Computed values

| Compound | Symmetry | expt. | Theory | Remark | Result |
|---|---|---|---|---|---|
| KCrO3(IO3) | P21/c | - | r2SCAN+rVV10 | - | average Bader charge of K 0.89 e; average Bader charge of Cr 2.18 e; average Bader charge of I 2.72 e; average Bader charge of O -0.96 e |
| Ba2Si3O8 | #14 | density = 3.93 g/cm³ | r2SCAN meta-GGA | - | modulus of rigidity (G) 34.1 GPa; tensile modulus 86.8 GPa; Poisson's ratio ν 0.27; volumetric mass density 3.95 g/cm³; hydrostatic bulk modulus 63.3 GPa; universal anisotropy index A^U 0.25 |
| CaBeSi2O6 | #15 | - | r2SCAN shifted to the HSE06 gap | - | refractive index at 589 nm for light polarized at 9° to a 1.60; refractive index for 589 nm light polarised parallel to the b-axis 1.61; refractive index (589 nm, nearly ⊥ ab plane) 1.63 |
| YRuGe2 | #11 | - | r2SCAN meta-GGA | - | Im ε_inter at ħω = 3 eV 11; Im ε_inter at ħω = 5 eV 9.4 |
| Nb2V3Fe | #194 | - | r2SCAN meta-GGA | - | C_abs/V of a small sphere in water (400–700 nm) 9.7 μm²/μm³; C_abs/V of a small sphere in water (700–1350 nm) 3.1 μm²/μm³ |
| K3HoSi2O7 | #193 | - | HSE06 hybrid DFT | 4f levels left out | computed E_gap 5.35 eV |
| SrCa2ScSe4 | #10 | - | r2SCAN+rVV10 | - | cell volume per atom 25.2 Å³/atom |
| SrAgPoF | P4/nmm | - | r2SCAN meta-GGA | - | VB1–VB2 splitting 0.00 eV |
| Ti5NiPd4 | #123 | - | r2SCAN meta-GGA | - | Im ε_inter at ħω = 0.5 eV 91; Im ε_inter at ħω = 0.75 eV 49; Im ε_inter at ħω = 1 eV 34; Im ε_inter at ħω = 1.25 eV 28; Im ε_inter at ħω = 1.5 eV 21; Im ε_inter at ħω = 2 eV 15 |
| Ca2Ir2Al | #71 | - | r2SCAN meta-GGA | - | width of the hyperbolic frequency range 0.00 eV; mean ε2 over 800–2500 nm (interband only, no Drude term) 19 |
| Ba4MnSb4 | #137 | - | r2SCAN+rVV10 | - | cell volume per atom 39.6 Å³/atom |
| CaC8O4F4·4H2O | #11 | - | r2SCAN+rVV10 | - | H 1s electron count per atom (filled states) 0.4; centre of gravity of the occupied H 1s states with respect to the top of the valence band -7.22 eV; C 2p electron count per atom (filled states) 2.3; centre of gravity of the occupied C 2p states with respect to the top of the valence band -5.62 eV; O 2p electron count per atom (filled states) 4.9; centre of gravity of the occupied O 2p states with respect to the top of the valence band -3.55 eV |